Computed values

We ran r2SCAN+D3(BJ) on C6H14Cl4CoSb2 in P21/c and found that its avg. 1NN shell distance (Sb site) is 1.669 angstrom.

We ran PBEsol on Sb3AuO6 in P2/m and found that its avg. 1NN shell distance (Sb site) is 2.479 angstrom.

When monoclinic GaAl<sub>4</sub>B<sub>3</sub>Sb<sub>8</sub> in Cm is calculated with r2SCAN, the avg. 1NN shell distance (Sb site) is 2.483 angstrom.

We ran PBEsol on monoclinic CeSb<sub>5</sub> in C2/m and found that its avg. 1NN shell distance (Sb site) is 3.138 angstrom.

We ran PBEsol on In2AlSb3 in Cm and found that its avg. 1NN shell distance (Sb site) is 2.767 angstrom.

When Pt2SbN3 in P21 is calculated with r2SCAN, the avg. 1NN shell distance (Sb site) is 2.117 angstrom.

We ran PBEsol on monoclinic Sb<sub>7</sub>O<sub>5</sub>F<sub>11</sub> in C2 and found that its avg. 1NN shell distance (Sb site) is 2.383 angstrom.

We ran r2SCAN on Sr4Mg4SnSb3 in Pm and found that its avg. 1NN shell distance (Sb site) is 3.234 angstrom.

When monoclinic Sb<sub>3</sub>AsS<sub>3</sub> in P2<sub>1</sub>/m is calculated with PBEsol, the avg. 1NN shell distance (Sb site) is 2.872 angstrom.

When monoclinic C<sub>7</sub>H<sub>3</sub>F<sub>2</sub>Sb in P2<sub>1</sub>/m is calculated with r2SCAN+D3(BJ), the avg. 1NN shell distance (Sb site) is 2.073 angstrom.

When monoclinic Ga<sub>6</sub>SbN<sub>2</sub>As<sub>5</sub> in Cm is calculated with r2SCAN, the avg. 1NN shell distance (Sb site) is 2.652 angstrom.

We ran HSE06 on monoclinic In<sub>4</sub>AlSb<sub>5</sub> in Cm and found that its avg. 1NN shell distance (Sb site) is 2.789 angstrom.